DFT results

According to r2SCAN meta-GGA, a Zn atom (bonded to 4 O; 3.47 Å from the defect) at an O vacancy holding two H (charge +2; as one H on metal and a hydroxyl; the missing O was bonded to 3 In and 1 Zn; nearest metals Zn at 1.7 Å, In at 2.2 Å, In at 2.3 Å, In at 2.5 Å and Zn at 3.0 Å) in amorphous InGaZnO4 (remark: not checked against measurements; a learned potential made the glass; without the cell's charged background, about 0.2 eV higher per unit of positive charge; with the core hole its sign may differ) has a Zn 1s XPS binding energy shift (initial-state approximation) referenced to the mean of all Zn sites in the defect-free film of 0.48 eV and an initial-state zinc 1s core-electron binding energy minus that of the same atom without the defect of -0.01 eV.